Simulation summary

| Compound | Case | Theory | Remark | d_min(H_ads-Ru_surf) [angstrom] |
|---|---|---|---|---|
| AlHMe2 adsorbed on Ru(0001), with a quarter layer of O in hcp hollows (2×2) | coverage 0.99 per nm², intact | vdW-DF2 | partly dissociated, with a bond stretched by over 18%; at best metastable, as a reacted form is lower in r2SCAN+rVV10 | 1.74 |